DFT (r2SCAN) run on rhombohedral Y2Pt3Cu(11-23) surface (R-3m, rhombohedral) finished: vacuum work function = 3.60 eV
DFT (r2SCAN) run on orthorhombic Zr2Zn2In(150) surface (Cmmm, orthorhombic) finished: vacuum work function = 4.29 eV
DFT (r2SCAN) run on orthorhombic MoPt3Si4(013) surface (Pnma, orthorhombic) finished: vacuum work function = 4.83 eV
DFT (r2SCAN) run on Ca2Rh3Si (R-3m), (01-12) surface finished: vacuum work function = 3.45 eV